First-principles data

| crystal | space group | case | functional | maximum minus minimum axial CTE (300–1600 K, uMLIP MD) [ppm/°C] |
|---|---|---|---|---|
| CaAs2O6 | P-31m | temperature: 1600 | PET-MAD | 1.7 |